First-principles data

K3AlF6 in Fm-3m
functional: HSE06, on the structure from r2SCAN, of the electrons alone
index of refraction calculated with HSE06: 1.368
HSE06-calculated refractive-index anisotropy Δn: 0.000
expt.: K3AlF6 (I41/a): refractive index 1.377 (at 589 nm)

cubic K2SiF6 in Fm-3m
functional: HSE06, on the structure from r2SCAN+rVV10, of the electrons alone, at long wavelengths
index of refraction calculated with HSE06: 1.366
HSE06-calculated refractive-index anisotropy Δn: 0.000
expt.: refractive index 1.339 (hieratite, cubic, at 589 nm)